Computed values

Crystal, Symmetry, Method, Result
Sr2MnCu3Ge4, P-4m2, r2SCAN, nearest neighbours (Cu–Ge) 2.51 Å; nearest neighbours (Mn–Ge) 2.53 Å; nearest neighbours (Sr–Cu) 3.26 Å
Ba2GaZrSe5, Cmc21, r2SCAN+rVV10, states at the Fermi level per eV per atom of its element (Ba 5d) 0.074; states at the Fermi level per eV per atom of its element (Ga 4s) 0.31; states at the Fermi level per eV per atom of its element (Ga 4p) 0.13; states at the Fermi level per eV per atom of its element (Zr 4d) 0.99; states at the Fermi level per eV per atom of its element (Se 4p) 0.071
Co4NiRhIr2, P4/mmm, r2SCAN, shear modulus 104 GPa; Young's modulus 272 GPa; Poisson ratio 0.30; density 13.1 g/cm³; hydrostatic bulk modulus 232 GPa; universal anisotropy index 1.0
La2ScZn3, P63/mmc, r2SCAN, quadrupole coupling size (Sc) 2.41 MHz; highest NQR line (Sc) 0.516 MHz; field gradient Vzz (Zn) 3.69 ×10²¹ V/m²; field gradient's asymmetry (Zn) 0.60; quadrupole coupling size (Zn) 10.9 MHz; highest NQR line (Zn) 3.08 MHz
La6Co3Zn, P21/m, r2SCAN, states at the Fermi level per eV per atom of its element (La 5d) 0.76; states at the Fermi level per eV per atom of its element (La 4f) 0.073; states at the Fermi level per eV per atom of its element (Co 3d) 0.36; states at the Fermi level per eV per atom of its element (Zn 3d) 0.009
TaCoNiRh, Pmmm, r2SCAN, "sizes of spin moments (with spin-orbit coupling, Ta) 0.19 μB; sizes of spin moments (with spin-orbit coupling, Co) 1.01 μB; sizes of spin moments (with spin-orbit coupling, Ni) 0.20 μB; net spin moment (with spin-orbit coupling) 0.89 μB per formula unit"
Tl5NpSe4, C2/m, HSE06, theoretical least direct gap 1.01 eV
V2Pt9Zn, P4/mmm, r2SCAN, "electrons per atom (filled shells, V 3d) 3.7; band centre from the Fermi level (filled shells, V 3d) -2.37 eV; electrons per atom (filled shells, Pt 5d) 9.0; band centre from the Fermi level (filled shells, Pt 5d) -3.75 eV; electrons per atom (filled shells, Zn 3d) 10; band centre from the Fermi level (filled shells, Zn 3d) -7.20 eV"
Zr2PtSi, Amm2, r2SCAN, formation energy -1.02 eV/atom
CaCuP2O7, P-1, r2SCAN, elastic constant (C11) 148 GPa; elastic constant (C12) 44.3 GPa; elastic constant (C13) 61.4 GPa; elastic constant (C22) 183 GPa; elastic constant (C23) 17.6 GPa; elastic constant (C33) 75.9 GPa
CeUZn2Sb2O2, P4mm, r2SCAN, site moments (Ce) 0.99 μB; site moments (U) 2.22 μB; site moments (O) -0.03 μB
SrMn3Br8, R-3m, r2SCAN+U+rVV10, electron mass (in the ab plane) 1.4 m_e